DFT results

crystal, space group, functional, result
NiRh2Ir, I4/mmm, DFT-r2SCAN, field gradient Vzz (Ir) -3.61 ×10²¹ V/m²; field gradient's asymmetry (Ir) 0.03; quadrupole coupling size (Ir) 71.1 MHz; highest NQR line (Ir) 35.6 MHz
TiNbIrPt, Pmmm, DFT-r2SCAN, field gradient Vzz (Ir) 1.83 ×10²¹ V/m²; field gradient's asymmetry (Ir) 0.32; quadrupole coupling size (Ir) 36.1 MHz; highest NQR line (Ir) 18.4 MHz
Fe6CoIr, P4/mmm, DFT-r2SCAN, field gradient Vzz (Ir) -0.84 ×10²¹ V/m²; field gradient's asymmetry (Ir) 0.00; quadrupole coupling size (Ir) 16.7 MHz; highest NQR line (Ir) 8.33 MHz
Li3Hg2SbO6, C2/m, DFT-r2SCAN, field gradient Vzz (Hg) -12.1 ×10²¹ V/m²; field gradient's asymmetry (Hg) 0.92; quadrupole coupling size (Hg) 113 MHz; highest NQR line (Hg) 63.8 MHz
CaPtInGa, C2/m, DFT-r2SCAN, field gradient Vzz (Pt) 11.2 ×10²¹ V/m²; field gradient's asymmetry (Pt) 0.78
Hg2CrPaO6, R-3, r²SCAN+U, field gradient Vzz (Hg) 39.9 ×10²¹ V/m²; field gradient's asymmetry (Hg) 0.00; quadrupole coupling size (Hg) 374 MHz; highest NQR line (Hg) 187 MHz
Pb3SnSe4, P4/mmm, r²SCAN+rVV10, field gradient Vzz (Sn) -0.31 ×10²¹ V/m²; field gradient's asymmetry (Sn) 0.00
Pt3GeBi5, P31m, r²SCAN+rVV10, field gradient Vzz (Pt) 4.83 ×10²¹ V/m²; field gradient's asymmetry (Pt) 0.68